First-principles data

Task: estimate the r2SCAN+rVV10 result for RuCp2 adsorbed on a free monolayer of MoSe2 (molecular adsorption, coverage 0.66 nm⁻²).
Answer: shortest nonbonded distance from adsorbate H to surface Se 2.93 Å